DFT results

* Mo<sub>3</sub>Si (trimolybdenum silicide) in Pm-3n, #223, Cl interstitial defect: r2SCAN meta-GGA (remark: a host atom left its site as it relaxed) ΔV<sub>rel</sub>, 216-site supercell 21.9 Å³, separation between the defect atom and its nearest Si neighbour 2.02 Å, Q<sub>Bader</sub>(Cl), defect atom -1.16 e
* a-InGaZnO<sub>4</sub> (cooling rate 270 K/ps), O atom (neighbours Ga at 1.89 Å (which has 4 O), Zn at 2.00 Å (3 O), In at 2.10 Å (6 O); 3.55 Å from the defect) at an O vacancy holding one H (charge -1; as H on metal; the missing O was bonded to 2 In and 2 Zn; nearest metals Zn at 1.8 Å, In at 2.1 Å, Zn at 2.1 Å, In at 2.4 Å and Ga at 3.3 Å): LAK ΔSCF on r²SCAN geometries (remark: not checked against measurements; a learned potential made the glass; it may ionize in a larger cell; metals trap two of the electrons, and in HSE06 such forms are almost never as stable as charge +1; without the cell's charged background, about 0.2 eV higher per unit of positive charge) ΔE<sub>B</sub>(O 1s) with respect to the pristine-film O average -1.15 eV
* thermal ALD of Mo on Mo(110) from MoO2I2, then Si2H6, doses: 10 Pa for 2 s then 100 Pa for 10 s, with 5 s purges: a mean-field microkinetic model on optB88-vdW//rev-vdW-DF2 (worse than guessing on published processes) (remark: this model missed its lab check; some by-products' volatility is assumed; saturation is unsure, as dense layers rebuild the surface; no growth of Mo, with solid SiO2 favoured; that may be false, as this functional puts deposition too far uphill) net number of Mo atoms deposited per unit area per cycle at 100 °C 0.00 atoms/nm², net number of Mo atoms deposited per unit area per cycle at 300 °C 0.00 atoms/nm², net number of Mo atoms deposited per unit area per cycle at 400 °C 0.00 atoms/nm²
* aqueous conversion of [HfCl3(OH)(H2O)2] (octahedral, singlet) to [HfCl3(OH)(H2O)3] (pentagonal bipyramidal, singlet), H₂O(l) used to balance the equation: r²SCAN-D4/SMD//B3LYP-D4 with no outer waters (remark: not checked against measurements) standard Gibbs energy change (ΔG°, 25 °C) 12.9 kJ mol⁻¹
* non-crystalline SiO<sub>2</sub> with 4.1 surface OH groups per square nanometer, MoO2Cl2 adsorbed on a full inhibitor layer of acetylacetone (enol) (bound by Hacac → C5H7O2* + H*; 0.7 per nm²), simulation cell cross-section 1.45 nm²: ωB97M-V//r²SCAN+rVV10 (remark: not checked against measurements; one patch of a glass that a learned potential made; the slab has a lower form) energy of molecular adsorption, with negative values meaning bound -0.93 eV
* non-crystalline HfO<sub>2</sub> with 6.7 surface OH groups per square nanometer, reaction O-H* + Ru(EtCp)2 → O-Ru(EtCp)* + EtCpH (Ru(EtCp)2 = bis(ethylcyclopentadienyl)ruthenium), in-plane cell area 1.19 nm², pressure of the gas 10 Pa: transition-state theory on r²SCAN+rVV10 (remark: this method missed its lab check on sticking probabilities; one patch of a glass that a learned potential made) log10 of the rate constant of the reverse reaction in s⁻¹ at 250 °C 6.2, lg of the reactive collision probability at the surface at 250 °C -13.0
* aqueous oxidation of the Si-Si bond of SiH2-SiH2 in the ring SiH2(SiH2)5 (a cluster model of amorphous silicon) by HO2⁻, microsolvated by 3 additional H2O, c(etchant) = 1 mol/L, oxidation in multiple steps: ωB97M-V/SMD//B3LYP-D4 (remark: this method missed its lab check) contribution of the gas-phase electronic energy to Δ‡G at T = 25 °C -95.4 kJ mol⁻¹, implicit solvation term in ΔG‡ (25 °C) 86.5 kJ mol⁻¹, zero-point vibrational energy (ZPVE) contribution to the Gibbs energy of activation at 25 °C 3.8 kJ mol⁻¹, thermal enthalpy component of the free energy barrier at 25 °C 1.6 kJ mol⁻¹, −TΔ‡S (25 °C) 51.6 kJ mol⁻¹
* alpha-alumina in R-3c, #167, P substitutional on Al, charge state +2, free-carrier scattering neglected, defect concentration 1 × 10²⁰ cm⁻³, T = 300 K, RTA: r²SCAN + T-matrix and Boltzmann transport (remark: this method missed its lab check on dopants that give free carriers; the defect's scattering is probably a little low) frequency below which phonons contribute 50% of κ<sub>L</sub> 4.5 THz, MFP below which phonons contribute 50% of the lattice thermal conductivity 65 nm
* gaseous WO2Br, name: bromodioxotungsten: B2GP-PLYP-D3(BJ)//ωB97X-D3(BJ) (remark: not checked against measurements) vertical ionization energy 9.62 eV, adiabatic ionization energy (AIE) 9.10 eV, EA_vert 2.31 eV, EA (adiabatic) 2.51 eV, vertical detachment energy of the anion 2.59 eV
* single K atom on free-standing monolayer 1H-WSe<sub>2</sub> with one Se of the top layer substituted by O: HSE06+rVV10 on r²SCAN+rVV10 geometries (remark: the same calculation in r2SCAN+rVV10 missed its lab check) −ΔE<sub>ads</sub> at the most stable site, relative to the free atom 1.70 eV, E<sub>TS</sub> − E<sub>free</sub> atom for penetration through the sheet 6.10 eV, lowest-energy-site energy with respect to an adatom on the pristine monolayer -0.56 eV, relative energy of the pass-through transition state (zero: adatom on pristine sheet) 7.25 eV
* polar orthorhombic (Pca21) HfO<sub>2</sub> with V on 3.12% of the cation sites and N on 1.56% of the anion sites, fully relaxed (zero stress), one Hf<sub>31</sub>VO<sub>63</sub>N SQS realization, single ferroelectric domain, Voigt axes 1 ∥ long lattice vector and 3 ∥ P counted from fluorite: r2SCAN meta-GGA (remark: not checked against measurements) d33 -1.5 pm/V, d31 -5.9 pm/V, d32 -1.9 pm/V, d15 -5.1 pm/V, d24 6.4 pm/V, effective piezoelectric coefficient d33,f of a clamped film along c -3.54 pm/V
* carbon-doped oxide (SiCOH) with one CH3 for every three Si (amorphous Si<sub>30</sub>C<sub>10</sub>O<sub>55</sub>H<sub>30</sub> model), reaction Si-CH3 + H2 → Si-H + CH4 of one molecule with one Si-CH3 bond, at one 1.83 Å bond picked for a low transition state, with the attacked Si bonded to 3 O and 1 C, and the leaving C to 3 H and 1 Si at angles of 107°, 112° and 113° to the bond, before the molecule comes: r²SCAN+rVV10 (remark: the glass is a bond-switching model) Bader charge on the attacked Si atom 3.16 e, Bader charge on the leaving C atom -0.75 e
* aqueous conversion of [WO(C4H4O5)(OH)2] (distorted octahedral, singlet, ligand bound by 1 alcohol O and 2 carboxyl O, protonated at carboxyl O) to [WO(C4H4O5)(OH)2(H2O)] (octahedral, singlet, ligand bound by 1 alcohol O and 1 carboxyl O, protonated at carboxyl O), balanced by liquid water; ligand, in any protonation state: L-malate: PBE0-D3(BJ)/SMD//B3LYP-D4 with no outer waters (remark: not checked against measurements) standard Gibbs energy change (ΔG°, 25 °C) 8.1 kJ mol⁻¹
* isolated Ir adatom on Cu(100) under 3% biaxial tensile strain: transition-state theory on r²SCAN+rVV10 (remark: not checked against measurements; the prefactor is assumed, and may be tenfold off) surface exchange rate per path for the adatom at 25 °C 830000 s⁻¹, surface exchange rate per path for the adatom at 100 °C 1.7e+07 s⁻¹, surface exchange rate per path for the adatom at 250 °C 5.5e+08 s⁻¹, surface exchange rate per path for the adatom at 400 °C 3.7e+09 s⁻¹
* 1T-HfS<sub>2</sub> bilayer in the AA (AbC AbC) configuration, stacking listed bottom to top, anions in uppercase: optB86b-vdW (remark: not checked against measurements; sensitive to the choice of valence shells) interlayer distance between facing atomic planes 2.954 Å
* diamond cubic Si in Fd-3m, Nb on Si's site, charge +1, Nb relaxed off the site, no free-carrier scattering, 1e20 defects/cm³: PBEsol (partly with r²SCAN force constants) + T-matrix and Boltzmann transport (remark: the same calculation in r2SCAN missed its lab check on dopants that give free carriers; from a small supercell, whose images affect the defect strongly) lattice thermal conductivity reduction at 300 K 58 %, defect-induced thermal resistivity at 300 K 10 m K/kW